First-principles data

| Crystal | Case | Functional | Remark | Binding energy of occupied level 11, counted from the highest, with levels of like energy grouped [eV] | Binding energy of occupied level 12, counted from the highest, with levels of like energy grouped [eV] | Binding energy of occupied level 13, counted from the highest, with levels of like energy grouped [eV] |
|---|---|---|---|---|---|---|
| gaseous GeMe3(OSiH3) | name: trimethyl(siloxy)germane | G0W0@ωB97X-D3(BJ)//ωB97X-D3(BJ) | not checked against measurements | 22.3 | 23.2 | 29.7 |